r2SCAN meta-GGA predicts that Zn$_{2}$KPo$_{2}$ (C2/m) has a ΔH$_{f}$ of -0.47 eV atom⁻¹. r2SCAN+rVV10 gives AlYAs$_{2}$ (I4$_{1}$/amd) a ΔH$_{f}$ of -0.91 eV atom⁻¹. r2SCAN meta-GGA predicts that Re$_{2}$Y$_{2}$O$_{7}$ (Fd$\bar{3}$m) has a ΔH$_{f}$ of -2.63 eV atom⁻¹. r2SCAN+rVV10 predicts that InScPt$_{2}$Te$_{5}$ (C2/m) has a ΔH$_{f}$ of -0.72 eV atom⁻¹. r2SCAN meta-GGA gives FeNbB (P$\bar{6}$2m) a ΔH$_{f}$ of -0.51 eV atom⁻¹. r2SCAN meta-GGA gives tricobalt boride (Pnma) a ΔH$_{f}$ of -0.11 eV atom⁻¹. r2SCAN meta-GGA gives Co$_{3}$YSi (P4/nmm) a ΔH$_{f}$ of -0.39 eV atom⁻¹. r2SCAN+U+rVV10 gives CoSbO$_{6}$P (P2/c) a ΔH$_{f}$ of -1.86 eV atom⁻¹.